At the r²SCAN-D4/SMD//B3LYP-D4 with 12 explicit outer waters level, the ligand substitution [Zn(C$_{2}$H$_{7}$NO)(H$_{2}$O)$_{4}$]²⁺ + C$_{2}$H$_{7}$NO ⇄ [Zn(C$_{2}$H$_{7}$NO)$_{2}$(H$_{2}$O)$_{2}$]²⁺ + 2 H$_{2}$O in aqueous medium (ligand, in any protonation state: ethanolamine) (remark: the same calculation in ωB97M-V/SMD missed its lab check; the method's mean absolute error on like measurements is 1.9 log units) shows a log10 of the binding constant at 25 °C of 1.9.

At the PBE0-D3(BJ)/SMD//B3LYP-D4 with 12 explicit outer waters level, the solution-phase equilibrium C$_{2}$H$_{4}$NO$_{2}$⁻ + [Fe(H$_{2}$O)$_{6}$]²⁺ ⇌ [Fe(C$_{2}$H$_{4}$NO$_{2}$)(H$_{2}$O)$_{4}$]⁺ + 2 H$_{2}$O (solvent: water) (ligand, in any protonation state: glycinate) (remark: the same calculation in ωB97M-V/SMD missed its lab check; the method's mean absolute error on like measurements is 2.2 log units) shows a log10 of the binding constant at 25 °C of 5.8.

At the PBE0-D3(BJ)/SMD//B3LYP-D4 with no outer waters level, the complexation equilibrium [Zn(H$_{2}$O)$_{6}$]²⁺ + F⁻ ⇌ [ZnF(H$_{2}$O)$_{5}$]⁺ + H$_{2}$O in water (remark: the same calculation in ωB97M-V/SMD missed its lab check; the method's mean absolute error on like measurements is 8.8 log units) shows a log10 of the binding constant at 25 °C of 13.0.

At the PBE0-D3(BJ)/SMD//B3LYP-D4 with 12 explicit outer waters level, the ligand substitution [Ni(H$_{2}$O)$_{6}$]²⁺ + C$_{4}$H$_{13}$N$_{3}$ ⇄ [Ni(C$_{4}$H$_{13}$N$_{3}$)(H$_{2}$O)$_{3}$]²⁺ + 3 H$_{2}$O in aqueous medium (ligand, in any protonation state: diethylenetriamine) (remark: the same calculation in ωB97M-V/SMD missed its lab check; the method's mean absolute error on like measurements is 2.2 log units) shows a log10 of the binding constant at 25 °C of 17.1.

At the PBE0-D3(BJ)/SMD//B3LYP-D4 with no outer waters level, the solution-phase equilibrium CH$_{2}$N$_{5}$⁻ + [Pb(H$_{2}$O)$_{6}$]²⁺ ⇌ [Pb(CH$_{2}$N$_{5}$)(H$_{2}$O)$_{4}$]⁺ + 2 H$_{2}$O (solvent: water) (ligand, in any protonation state: 5-aminotetrazolate) (remark: the same calculation in ωB97M-V/SMD missed its lab check; the method's mean absolute error on like measurements is 8.8 log units) shows a log10 of the binding constant at 25 °C of 7.1.

According to LC-ωPBE-D3(BJ)/SMD//B3LYP-D4 with no outer waters, the ligand exchange reaction [Ga(H$_{2}$O)$_{6}$]³⁺ + NO$_{2}$⁻ → [Ga(NO$_{2}$)(H$_{2}$O)$_{5}$]²⁺ + H$_{2}$O in water (ligand, in any protonation state: nitrite) (remark: the same calculation in ωB97M-V/SMD missed its lab check; the method's mean absolute error on like measurements is 8.8 log units) has a log10 of the binding constant at 25 °C of 6.8.

According to ωB97M-V/C-PCM//B3LYP-D4 with no outer waters, complex formation in water (C$_{5}$H$_{7}$O$_{2}$⁻ + [Bi(H$_{2}$O)$_{8}$]³⁺ ⇌ [Bi(C$_{5}$H$_{7}$O$_{2}$)(H$_{2}$O)$_{6}$]²⁺ + 2 H$_{2}$O) (ligand, in any protonation state: acetylacetonate) (remark: the same calculation in ωB97M-V/SMD missed its lab check) has a log10 of the binding constant at 25 °C of 28.4.

At the LC-ωPBE-D3(BJ)/SMD//B3LYP-D4 with no outer waters level, the aqueous equilibrium [CdCl3(H2O)3]⁻ + Cl⁻ ⇌ [CdCl4]²⁻ + 3 H2O (remark: the same calculation in ωB97M-V/SMD missed its lab check; the method's mean absolute error on like measurements is 8.8 log units) shows a log10 of the binding constant at 25 °C of 12.0.

According to r²SCAN-D4/SMD//B3LYP-D4 with 12 explicit outer waters, the aqueous equilibrium [Hg(H2O)6]²⁺ + C3H3N2⁻ ⇌ [Hg(C3H4N2)(OH)(H2O)2]⁺ + 3 H2O (ligand, in any protonation state: imidazole) (remark: the same calculation in ωB97M-V/SMD missed its lab check; the method's mean absolute error on like measurements is 1.9 log units) has a log10 of the binding constant at 25 °C of 20.3.

According to ωB97M-V/SMD//B3LYP-D4 with 12 explicit outer waters plus a DLPNO-CCSD(T) correction found without them, [In(H$_{2}$O)$_{6}$]³⁺ + N$_{2}$H$_{4}$ ⇌ [In(N$_{2}$H$_{5}$)(OH)(H$_{2}$O)$_{4}$]³⁺ + H$_{2}$O in water (ligand, in any protonation state: hydrazine) (remark: the same calculation in ωB97M-V/SMD missed its lab check; the method's mean absolute error on like measurements is 2.3 log units) has a log10 of the binding constant at 25 °C of 2.3.

According to ωB97M-V/SMD//B3LYP-D4 with no outer waters, the solution-phase equilibrium C$_{2}$H$_{3}$N$_{4}$⁻ + [Cu(H$_{2}$O)$_{6}$]²⁺ ⇌ [Cu(C$_{2}$H$_{4}$N$_{4}$)(OH)(H$_{2}$O)$_{3}$]⁺ + 2 H$_{2}$O (solvent: water) (ligand, in any protonation state: 3-amino-1,2,4-triazole) (remark: this method missed its lab check; the method's mean absolute error on like measurements is 8.1 log units) has a log10 of the binding constant at 25 °C of 15.4 and a standard Gibbs energy of reaction at 25 °C of -88.1 kJ/mol.

At the r²SCAN-D4/SMD//B3LYP-D4 with no outer waters level, the conversion of [Ni(H$_{2}$O)$_{6}$]²⁺ to the neutral complex [Ni(C$_{4}$H$_{4}$O$_{5}$)(H$_{2}$O)$_{5}$] in aqueous solution by uptake of C$_{4}$H$_{4}$O$_{5}$²⁻ and loss of H$_{2}$O (ligand, in any protonation state: L-malate) (remark: the same calculation in ωB97M-V/SMD missed its lab check; the method's mean absolute error on like measurements is 8.8 log units) shows a log10 of the binding constant at 25 °C of 13.7.